Computed values

| crystal | case | method | remark | electric quadrupole coupling constant C_Q of the O-17 nucleus [MHz] |
|---|---|---|---|---|
| amorphous In-Ga-Zn oxide (In:Ga:Zn = 1:3:6) | O atom (bonded to 1 In and 2 Ga; 2.81 Å from the defect) at interstitial H (charge -1; as a hydroxyl; nearest metals Zn at 2.4 Å, Zn at 2.4 Å, Zn at 2.6 Å, Ga at 2.7 Å and Ga at 2.8 Å) | HSE06 on r2SCAN geometries | such values missed their lab check; a learned potential made the glass; metals trap two of the electrons, and in HSE06 such forms are almost never as stable as charge +1; includes a lasting rearrangement of the glass | 5.76 |
| amorphous In-Ga-O with In:Ga = 1:1 | O atom (bonded to 2 In and 1 Ga at 1.84 to 2.18 Å) (the lower in coupling of 2 such), undefected host, quenched structure no. 3 | LAK on r2SCAN geometries | such values missed their lab check; a learned potential made the glass | 4.28 |